Simulation summary

Formula	Space group	System	Method	d_min(H–Te), q = +1 [angstrom]	d_min(H–Mg), q = -1 [angstrom]
Mg3CdTe4	P-43m	interstitial H, an ordered alloy	HSE06 hybrid DFT	1.68	2.04